DFT results

According to scalar-relativistic r²SCAN, an isolated pair of neutral Ag atoms (lowest electronic state found, spin-unrestricted) has a spin-squared expectation value ⟨S²⟩ at 1.4 Å of 0.00, a spin-squared expectation value ⟨S²⟩ at 1.5 Å of 0.00, a spin-squared expectation value ⟨S²⟩ at 1.6 Å of 0.00, a spin-squared expectation value ⟨S²⟩ at 1.8 Å of 0.00, a spin-squared expectation value ⟨S²⟩ at 2 Å of 0.00 and a spin-squared expectation value ⟨S²⟩ at 2.2 Å of 0.00.